DFT results

Q: What does r2SCAN with spin–orbit coupling give for ordered In0.2Al0.8Sb (Imm2, #44)?
A: The energy separation of the spin-split valence bands is 1 meV, the valence-band spin-splitting coefficient α is 0.17 eV Å and the spin-orbit-induced spin splitting in the conduction band is 6 meV.

Q: What does r2SCAN with spin–orbit coupling give for ZnSnGe2O6 (C2/c, #15)?
A: The energy separation of the spin-split valence bands is 0.00 meV, the valence-band spin-splitting coefficient α is 0.00 eV Å, the spin-orbit-induced spin splitting in the conduction band is 0.00 meV and the SOC-induced spin-splitting parameter α (conduction band) is 0.00 eV Å.